Calculated properties

2H-MoS2 (P63/mmc) with F on 6.25% of the S sites (2.3×10²¹ cm⁻³) (bulk layered crystal, periodic array of neutral dopants, at the undoped r2SCAN+rVV10 lattice, site symmetry m, no spin-orbit coupling) was studied in TASK on r²SCAN+rVV10 geometries (remark: not checked against measurements; another form is close in energy, and other methods may prefer it), where its shift on doping of the fourth-lowest level into which the conduction band edge splits (majority spin) equals 0.155 eV and its spectral weight of the fourth-lowest level into which the conduction band edge splits (majority spin) equals 29 %.

Within LAK on r²SCAN geometries, Pb-substituted 4H-SiC (P63mc, 6.25% of C atoms replaced, dopant density 3.0×10²¹ cm⁻³) (ordered array of neutral impurities on hexagonal (h) sites, 4 nearest-neighbor Si, pure host's r2SCAN lattice, local symmetry 3m, spin-orbit coupling neglected) (remark: not checked against measurements; the structure may be peculiar to so small a cell; another form is close in energy, and other methods may prefer it; the doped cell is a semimetal; the conduction band edge is ill-defined) is found to have a doping-induced shift of the fourth-lowest level in the CB-edge splitting of 0.530 eV and a share of the conduction band edge spectral weight carried by its fourth-lowest sublevel of 30 %.

O-substituted 4H-SiC (P63mc, 6.25% of C atoms replaced, dopant density 3.0×10²¹ cm⁻³) (periodic array of neutral dopants, hexagonal site beside 4 Si, at the undoped r2SCAN lattice, site symmetry m, no SOC) was studied in LAK on r²SCAN geometries (remark: not checked against measurements; the structure may be peculiar to so small a cell; another form is close in energy, and other methods may prefer it; the conduction band edge is ill-defined), where its doping-induced shift of the fourth-lowest level in the CB-edge splitting equals 0.485 eV, its share of the conduction band edge spectral weight carried by its fourth-lowest sublevel equals 10 %, its shift on doping of the fifth-lowest level into which the conduction band edge splits equals 0.581 eV and its spectral weight of the fifth-lowest level into which the conduction band edge splits equals 10 %.